Simulation summary

one-shot HSE06 on r²SCAN+rVV10 orbitals and geometries predicts that an isolated slab with 6 metal-atom layers built from bulk P42/nmc Hf0.5Zr0.5O2 in the (101) orientation (indexed on a 3.6 × 3.6 × 5.2 Å cell, Hf and Zr in alternate planes, bare, doped with 2 Lu for Hf and 1 O vacancy per 45 Å² cell, dopants in the second cation layer) (remark: not checked against measurements) has a lutetium dissolution energy (bixbyite Lu2O3 in, monoclinic HfO2 out) of -0.653 eV per Lu.